Calculations on PtNi14V (P4/mmm) with DFT (r2SCAN) yield a DOS at EF with SOC of 1.38 per eV per atom and an E_coh with spin-orbit coupling of 4.64 eV atom⁻¹.
Calculations on CrLi4SbPo2O12 (P1) with DFT (r2SCAN) yield a VB1–VB2 splitting in the spin channel of the VBM of 0.17 eV.
With DFT (r2SCAN), we obtain for LaMg3Pd2 (P6/mmm) a hyperbolic spectral bandwidth Δ(ħω) of 0.00 eV and an average interband ε₂ between 800 and 2500 nm of 41.
Calculations on CrMn (Pm-3m) with DFT (r2SCAN) yield a bare plasma frequency ωpl of 5.22 eV, a root-mean-square Fermi velocity of 4.72 ×10⁵ m/s, a bulk resistivity × electron mean free path of 9.40 ×10⁻¹⁶ Ω m² and a current spin polarisation P of 61 %.
Calculations on Ti2Sc2Ge2N (I4/mmm) with DFT (r2SCAN) yield a relative change in magnetic moment per unit volumetric strain, (dM/M)/(dV/V) of 4.49 and a K of 124 GPa.
With DFT (r2SCAN), we obtain for Au2Pd5Ti (I4/mmm) a CIE 1976 lightness of 86, a redness (a*) of 1, a CIE b* of 2 and a chroma (C*ab) of 3.
Calculations on ZrC5H5Br3 (P-1) with r²SCAN+rVV10 shifted to the HSE06 gap yield a long-wavelength refractive index of 2.00, an optical permittivity ε_opt of 3.99, a n at 589 nm of 2.07, a long-wavelength birefringence of 0.051, a birefringence at 589 nm of 0.064 and an Abbe number Vd of 18.
With r²SCAN+rVV10, we obtain for C10H16Cu3N10Zn (P-1) a number of 2p electrons per nitrogen atom in filled states of 3.9, a centroid of the occupied N 2p PDOS (E_VBM = 0) of -5.26 eV, a number of 1s electrons per hydrogen atom in filled states of 0.6 and a centroid of the occupied H 1s PDOS (E_VBM = 0) of -6.72 eV.
Calculations on MnTl2Na2O6 (C2/m) with DFT (r2SCAN) yield a calculated smallest direct gap of 1.60 eV and a calculated band gap with SOC of 1.52 eV.
With r²SCAN+rVV10, we obtain for C10H9Cl2NO3 (P-1) a number of 2p electrons per carbon atom in filled states of 2.7, a centroid of the occupied C 2p PDOS (E_VBM = 0) of -4.99 eV, a number of 1s electrons per hydrogen atom in filled states of 0.7, a centroid of the occupied H 1s PDOS (E_VBM = 0) of -5.55 eV, a number of 2p electrons per oxygen atom in filled states of 4.3 and a centroid of the occupied O 2p PDOS (E_VBM = 0) of -3.99 eV.
Calculations on C8H10BaN4O8 (P-1) with r²SCAN+rVV10 yield a single-crystal elastic constant C24 of 8.6 GPa, a single-crystal elastic constant C25 of 9.1 GPa, a single-crystal elastic constant C26 of -0.5 GPa, a single-crystal elastic constant C34 of -2.7 GPa, a single-crystal elastic constant C35 of 23.1 GPa and a single-crystal elastic constant C36 of -1.9 GPa.
Calculations on AuY4PTe2 (P2/m) with r²SCAN+rVV10 yield an orbital-resolved DOS at EF for Y 4d (eV⁻¹ per Y atom) of 0.89, an orbital-resolved DOS at EF for Au 5d (eV⁻¹ per Au atom) of 0.056, an orbital-resolved DOS at EF for P 3p (eV⁻¹ per P atom) of 0.080, an orbital-resolved DOS at EF for Te 5s (eV⁻¹ per Te atom) of 0.008 and an orbital-resolved DOS at EF for Te 5p (eV⁻¹ per Te atom) of 0.11.
Calculations on Rb2KCeCl8 (P-1) with hybrid DFT (HSE06) yield a calculated smallest direct gap of 2.38 eV.
Calculations on Tutton salt Cs2Ni(SO4)2·6H2O with r²SCAN+U yield a calculated direct band gap deformation potential ∂Eg,dir/∂ln V of -5.07 eV, a relative change in magnetic moment per unit volumetric strain, (dM/M)/(dV/V) of -0.03 and a K of 28.0 GPa.
With DFT (r2SCAN), we obtain for LaRh6GeSb3 (P-6m2) a calculated bandgap energy of 0.0 eV.
Calculations on IrFeBiO6 (P-31c) with r²SCAN+U yield a μ0M of 0.11 T and a spin polarization at EF of -97 %.
With DFT (r2SCAN), we obtain for Y2AuIn (P4/mmm) a position of the reflectivity dip of 450 nm and a reflectance R(λ_dip) of 49 %.
Calculations on RhSr2N (P4/mmm) with r²SCAN+rVV10 yield an interband ε2 at 0.5 eV of 16, an interband ε2 at 0.75 eV of 13, an interband ε2 at 1 eV of 16, an interband ε2 at 1.25 eV of 7.7, an interband ε2 at 1.5 eV of 5.5 and an interband ε2 at 2 eV of 7.0.
Calculations on SrMgIn2 (P4/mmm) with DFT (r2SCAN) yield a strontium electric field gradient (Vzz) of -3.82 ×10²¹ V/m², a Sr quadrupolar asymmetry parameter ηQ of 0.00, a Sr quadrupolar coupling magnitude of 28.2 MHz, a highest pure quadrupole resonance frequency of strontium of 4.70 MHz, a magnesium electric field gradient (Vzz) of -0.21 ×10²¹ V/m² and a Mg quadrupolar asymmetry parameter ηQ of 0.00.
With r²SCAN+U, we obtain for MnCsO2 (C2/c) an average Bader volume per Cs atom of 39.0 Å3, an average Bader volume per Mn atom of 12.4 Å3 and an average Bader volume per O atom of 18.5 Å3.
Calculations on Ag6PdMg5 (Immm) with DFT (r2SCAN) yield a CIE 1976 lightness of 85, a redness (a*) of 9, a CIE b* of -3 and a chroma (C*ab) of 10.
With DFT (r2SCAN), we obtain for CoFeMnSi (F-43m) a DOS(EF) of 0.30 per eV per atom.
With DFT (r2SCAN), we obtain for ZnNi3Ca2Si4 (P-4m2) a 400–700 nm absorption cross section per volume of a sphere in water in the small-particle limit of 26 μm²/μm³ and a 700–1350 nm absorption cross section per volume of a sphere in water in the small-particle limit of 5.9 μm²/μm³.
Calculations on AlAu4Ag3 (P4/mmm) with DFT (r2SCAN) yield an atomic volume of 17 Å3/atom.